{"formula": "reaction Ir(MeCp)(cod)* + O* → Ir(cyclo[CCH2CH2CHCHCH2CH2CH])(MeCp)* + OH* on Ir(111)", "case": "cod: 1,5-cyclooctadiene", "xc": "harmonic transition-state theory on rev-vdW-DF2", "remark": "this method missed its lab check on barriers; an adsorbate's ring lies on the surface, and has nearly left its metal; a lower path, on which other bonds change too, may exist", "log₁₀(k_−1/s⁻¹), reverse step, per site with θ = 1 for each reacting adsorbate, T = 300 °C": -14.7}
{"formula": "reaction Ru(EtCp)2* → Ru(cyclo[C(CH2CH2)CHCHCHCH])(EtCp)* + H* on Ru(10-11)", "xc": "harmonic transition-state theory on RPBE//rev-vdW-DF2", "remark": "an adsorbate's ring lies on the surface, and has nearly left its metal", "log₁₀(k_−1/s⁻¹), reverse step, per site with θ = 1 for each reacting adsorbate, T = 300 °C": -9.9}
{"formula": "the reaction HCOOH* → CHOH* + O* on Mo(110) precovered with 4.5 N(CH3)2 per nm²", "case": "1.12 nm² cell", "xc": "harmonic transition-state theory on RPBE//rev-vdW-DF2", "remark": "the layer rearranges into a higher form than its reference, and a lower one may exist", "log₁₀(k_−1/s⁻¹), reverse step, per site with θ = 1 for each reacting adsorbate, T = 300 °C": -1.6}